DFT results

rutile SnO₂ (P4₂/mnm), cadmium on the tin site, charge -1, spin 1/2, about C2h symmetry, nucleus: Sn with 6 O at 2.04 to 2.07 Å, 2.04 Å from the atom with the most spin, mean of 2 alike; HSE06 (remark: the isotropic part lacks core polarization); principal ¹¹⁹Sn hyperfine value (smallest in size): 144 MHz; principal ¹¹⁹Sn hyperfine value (middle in size): 151 MHz; principal ¹¹⁹Sn hyperfine value (largest in size): 152 MHz